First-principles data

rev-vdW-DF2 predicts that 2H-MoSSe (space group P63mc) (+2% biaxial strain in the (0001) plane) has an E_strain of 10.65 meV/atom and an average in-plane stress (σ_xx + σ_yy)/2 (tensile > 0) of 4.502 GPa.
PW91 gives ScAlN2 (space group P3m1) (+2.4% biaxial strain in the (0001) plane) an E_strain of 8.935 meV/atom and an average in-plane stress (σ_xx + σ_yy)/2 (tensile > 0) of 4.339 GPa.
Tersoff (force field) predicts that 2H-carborundum ((10-10)-plane biaxial strain: +0.5%) has an E_strain of 0.898 meV/atom and an average in-plane stress (σ_xx + σ_yy)/2 (tensile > 0) of 2.829 GPa.
rev-vdW-DF2 predicts that trigonal Ge5Si (space group P3m1) (+2.25% equibiaxial strain in (11-20), other strain components zero) has an E_strain of 10.84 meV/atom and an average in-plane stress (σ_xx + σ_yy)/2 (tensile > 0) of 3.145 GPa.